Computed values

rhombohedral AsGe2Mg4Ni6O16 (R3m), double counting: following, bands: r2scan, kelvin: 600, wavelength: 5000
functional: r2SCAN+DMFT at 600 K with no U on the anions, paramagnetic
lowest DMFT plasmon energy Ep (most conductive polarization or polarization average): 1.17 eV